Task: estimate the HSE06 ΔSCF on r2SCAN+rVV10 geometries result for a surface In atom (bonded to 5 O, and to O of the adsorbate; 0.9 Å below the adsorbate-free surface's top heavy atom) beside intact adsorbed MeOH on pristine bixbyite-type In2O3(111) (adsorbed at an areal density of 0.56/nm²).
Answer: In 3d5/2 BE shift from the substrate signal -0.11 eV